DFT results

Formula & Symmetry & Case & Theory & N(E) within ~0.2 eV of E$_{F}$ [states/eV per atom] \\
\hline
MoC(1 1 0) & F$\bar{4}$3m & 11.5 Å slab & PBE & 0.541 \\
MoAs$_{2}$(1 0 0) & C2/m & 11.9 Å slab & PBE & 0.578 \\
Nb2WMo2 & Fmm2 & - & PBEsol & 0.561 \\
AlMgB$_{4}$(1 0 0) & Immm & 7.6 Å slab & r2SCAN & 0.256 \\